Ga2Te3 [Imm2]; r2SCAN and r2SCAN+rVV10; highest polar longitudinal frequency: 241 cm-1
CaWO4 [I41/a]; DFT (r2SCAN); strongest Raman line: 920 cm-1; strongest Raman line percent of area: 38; strongest Raman line efficiency: 340 ×10⁻⁹ per cm per sr; total Raman efficiency: 900 ×10⁻⁹ per cm per sr; mean electronic permittivity: 3.60 [experiment: electronic permittivity 3.5 (single crystal, along c)]